| Compound | Space group | Functional | Result |
|---|---|---|---|
| WMo3P6As2 | Cm | r2SCAN | density of states N(E) averaged over approximately EF ± 0.4 eV 0.178 states/eV per atom; shear modulus (VRH average) 129.9 GPa; Young's modulus E in the Hill approximation 313.2 GPa; ν_VRH 0.206; longitudinal wave speed cL in a polycrystal 6.930 km/s; transverse sound velocity vt of the polycrystalline aggregate 4.218 km/s |
| Mg8PdAu2 | Immm | PBEsol | density of states N(E) averaged over approximately EF ± 0.4 eV 0.337 states/eV per atom |